{"formula": "scheelite-type PbWO4", "sg": "I41/a", "case": "(001) surface, 14.9 Å film", "xc": "r2SCAN", "valence band maximum below the vacuum level [eV]": 7.4}
{"formula": "ordered Sc0.625Al0.375N", "sg": "#35", "case": "neutral Sc-site vacancy (V_{Sc}) (site 3 of 4), 32-atom supercell, elemental reference states", "xc": "LAK", "remark": "doubtful: it includes the strain energy of another functional's geometry", "formation enthalpy [eV]": 9.2}
{"formula": "RbO", "sg": "Immm", "xc": "HSE06@PBE", "calculated band-gap energy [eV]": 3.5}
{"formula": "B1 CdO", "case": "(001) slab, film 16.7 angstroms in thickness", "xc": "SevenNet-l3i5 (machine-learned potential)", "surface energy γ [J m-2]": 0.5, "observed": "CdO (Fm-3m): mean surface energy 0.5 J/m² (rough surface enthalpy from heat of dissolution of powder, heat of solution calorimetry)"}
{"formula": "ordered In0.5Ga0.5Se0.5Te0.5", "sg": "#160", "case": "2D sheet, 2-layer-thick film", "xc": "r²SCAN+rVV10", "directionally averaged hole effective mass (harmonic mean) [m₀]": 0.246}
{"formula": "TiMo3N4", "sg": "P-6m2", "xc": "r2SCAN", "density of electronic states g(E) within roughly 0.4 eV on either side of the Fermi level [states/eV per atom]": 0.428}
{"formula": "Au2PbP2", "sg": "#63", "case": "Cd dopant on an Au site (Cd_{Au}) (2-fold site), 1 of 12 replaced", "xc": "r2SCAN", "substitutional energy [eV]": 0.5}
{"formula": "CrMnTe2", "sg": "P-3m1", "case": "(10-10) surface, 3.5 Å film", "xc": "PBEsol", "vacuum work function [eV]": 4.4}
{"formula": "BaSrTi2O6", "sg": "Pm", "case": "neutral O vacancy (site 3 of 4), 30-atom cell", "xc": "vdW-DF-cx", "remark": "doubtful: the moment doesn't fit the electron count, so bands are partly filled on this k-mesh", "calculated largest E_g near the Fermi energy [eV]": 1.893, "calculated HOMO-LUMO energy gap ΔE_HL [eV]": 0.000, "observed": "Ba0.5Sr0.5TiO3 (alloy, Pm-3m): optical gap 3.96 eV (film)"}
{"formula": "6H-ZnS", "case": "Al dopant on a Zn site (Al_{Zn}) (site 2 of 3), 1 of 18 replaced", "xc": "PBEsol", "lattice parameter along the a axis [Å]": 3.808, "avg. dopant–NN distance (4 neighbors) [Å]": 2.290, "per-atom volume change ΔV/V_0 [%]": 1.303}
{"formula": "MgZnO2", "sg": "P-4m2", "xc": "PBE", "calculated largest E_g near the Fermi energy [eV]": 2.035, "calculated HOMO-LUMO energy gap ΔE_HL [eV]": 2.035, "observed": "Mg0.5Zn0.5O (alloy): band gap 4.5 eV (film)"}
{"formula": "cubic BaZrO3", "sg": "#221", "case": "Ca dopant on a Ba site (Ca_{Ba}), 1 of 8 replaced", "xc": "PET-OMat-S (machine-learned potential)", "substitutional energy [eV]": 0.6}
{"formula": "Al2InGa3As6", "sg": "#157", "xc": "PBEsol", "enthalpy of formation [eV atom⁻¹]": -0.3}
{"formula": "CuAl2O4", "sg": "#227", "xc": "r2SCAN", "remark": "doubtful", "density of electronic states g(E) within roughly 0.4 eV on either side of the Fermi level [states/eV per atom]": 0.412, "degree of spin polarisation around E_F [%]": -97.72}
{"formula": "K2Au3", "sg": "#71", "case": "(100) slab, film 7.3 angstroms in thickness", "xc": "r2SCAN", "surface energy γ [J m-2]": 0.5}
{"formula": "Hf5Si3N", "sg": "#193", "case": "vanadium dopant on a Hf site (8-fold site), 1 of 20 replaced", "xc": "PBE", "substitutional energy [eV]": 0.0}
{"formula": "m-GaTe", "case": "2D sheet, layer count 1", "xc": "LDA", "directionally averaged hole effective mass (harmonic mean) [m₀]": 0.327}
{"formula": "ordered InSb0.25As0.25P0.5", "sg": "#111", "xc": "mBJ", "calculated band-gap energy [eV]": 0.4}
{"formula": "B6AsN5", "sg": "#157", "xc": "PBEsol", "directionally averaged hole effective mass (harmonic mean) [m₀]": 0.663, "G_Hill [GPa]": 282.2, "modulus of elasticity (Hill average) [GPa]": 647.1, "Γ-point frequency of the computational cell's topmost phonon branch [cm⁻¹]": 1025, "energy of mixing ΔE_mix (reference states: BAs and BN, both in space group P63mc) [meV/atom]": 416.6, "ν (Hill average)": 0.147}
{"formula": "ordered Hf0.5Ti0.5SiC2", "sg": "#156", "case": "Ga dopant on a Si site (Ga_{Si}) (site 1 of 2), 1 of 8 replaced", "xc": "r2SCAN", "remark": "doubtful: it includes the strain energy of another functional's geometry", "substitutional energy [eV]": 2.0}
{"formula": "Hf2SeS3", "sg": "P-3m1", "xc": "PBE+D3(BJ)", "enthalpy of formation [eV atom⁻¹]": -1.6}
{"formula": "W3Ge2Si4", "sg": "#12", "xc": "PBEsol", "volume [Å^3/atom]": 14}
{"formula": "gamma-Ge3N4", "case": "neutral Ge-site vacancy (V_{Ge}) (4-fold site), 28-atom host supercell", "xc": "PBEsol", "average outward relaxation of the first-neighbor shell around the defect [Å]": 0.276, "maximum change in position of a host atom [Å]": 0.286}
{"formula": "andalusite (Al2SiO5)", "case": "neutral O-site vacancy (V_{O}) (site 2 of 4), 32-atom supercell, elemental reference states", "xc": "r²SCAN+D3(BJ)", "remark": "doubtful: it includes the strain energy of another functional's geometry", "formation enthalpy [eV]": 6.3}